Computed values

DFT (r2SCAN) run on TaPd9Zn2 (P4/mmm) finished: 400–700 nm absorption cross section per volume of a sphere in water in the small-particle limit = 12 μm²/μm³, 700–1350 nm absorption cross section per volume of a sphere in water in the small-particle limit = 4.1 μm²/μm³